Mo4S2Se5Te (Pm) by RS-DDH -> calculated widest gap near the Fermi level 1.033 eV, calculated gap between filled and empty levels 1.033 eV